Computed values

DFT (PBE) run on NbHf2TaSi4 in #47 finished: D(E) averaged from about 0.2 eV below to about 0.2 eV above EF = 0.498 states/eV per atom
RPBE run on Al2NiRu in #123 finished: D(E) averaged from about 0.2 eV below to about 0.2 eV above EF = 0.363 states/eV per atom, mean Fermi speed = 5.143 10⁵ m/s
DFT (PBEsol) run on NiAs-type MoN in P63/mmc, -1.5% uniaxial strain along [0001] finished: D(E) averaged from about 0.2 eV below to about 0.2 eV above EF = 0.471 states/eV per atom, mean Fermi speed = 6.944 10⁵ m/s, strain energy per atom = 4.737 meV atom⁻¹, uniaxial stress (tension positive) = -10.54 GPa
DFT (PBEsol) run on Zn2Ta in #65 finished: D(E) averaged from about 0.2 eV below to about 0.2 eV above EF = 0.295 states/eV per atom